Calculated properties

[r2SCAN + spin-orbit coupling] Fe-Rh-Pt compound Fe₄Rh₅Pt in P4/mmm, no. 123: MAE density = -5.16 MJ/m³, E_MAE = -1.1 meV per magnetic atom, spin magnetization = 1.62 T
[r2SCAN + spin-orbit coupling] copper manganese palladium oxide CuMnPdO₄ in Imma, no. 74: MAE density = 1.66 MJ/m³, E_MAE = 0.80 meV per magnetic atom
[r2SCAN + spin-orbit coupling] manganese gold telluride MnAuTe₂ in R3̄m, no. 166: MAE density = 4.41 MJ/m³, E_MAE = 3.1 meV per magnetic atom
[r2SCAN + spin-orbit coupling] chromium tantalum oxide CrTaO₄ in P2₁/c, no. 14: MAE density = 0.068 MJ/m³, E_MAE = 0.028 meV per magnetic atom